First-principles data

[r²SCAN+rVV10] clean TiN(100), surface Ti atom (bonded to 5 N, and to N of the adsorbate; level with the adsorbate-free surface's top heavy atom; one of 3 alike) beside reacted Sn(NMe2)4 (split into C6H18N3Sn (on Ti) and C2H6N (on Ti)), adsorption density 0.86 nm⁻² (remark: other products may be lower): shortest bond length Ti-N = 2.10 Å, longest bond length Ti-N = 2.14 Å, bond length Ti-N (to the adsorbate) = 2.25 Å